DFT results

Task: estimate the MS0 result for gallium vanadate (space group I-4, tetragonal) (remark: doubtful).
Answer: hole eff. mass (directional harmonic avg.) 4.598 m_e

Q: What does SG4 give for GaTi2C (space group R3m, rhombohedral) (remark: doubtful: it includes the strain energy of another functional's geometry)?
A: The E_f is -0.8 eV per atom.

Q: What does PET-OMat-S (machine-learned potential) give for Hf2ZrGeN4O2 (space group P4mm) (1 + 1 superlattice)?
A: The average volume per atom is 17 Å³/atom.

Task: estimate the rigid-ion Morse (force field) result for SnSiO4 (space group Cmmm, orthorhombic).
Answer: average volume per atom 10 Å³/atom

Q: What does GAM give for W2Ti2S5Se3 (space group Cm, monoclinic)?
A: The DOS within ~0.4 eV of E_F is 0.540 states/eV per atom.

Q: What does HSE06 hybrid DFT give for CdCaSi2O6 (space group P4/mmm, tetragonal) ((2+2) SL)?
A: The volumetric mass density is 5.560 g/cm³, the mean nearest-neighbour distance is 1.931 Å, the a is 3.570 Å, the cell parameter along the c axis is 14.28 Å, the mean nearest-neighbour (NN) distance of calcium for a coordination number of 12 is 2.522 Å and the mean nearest-neighbour (NN) distance of cadmium for a coordination number of 12 is 2.527 Å.

Q: What does GGA-PBEsol give for Cr2FeAl (space group Immm)?
A: The average volume per atom is 11 Å³/atom.

Q: What does WC give for NiCoLa2 (space group P-6m2, hexagonal) ((2+2) SL) (remark: doubtful: it includes the strain energy of another functional's geometry)?
A: The E_f is 0.0 eV per atom.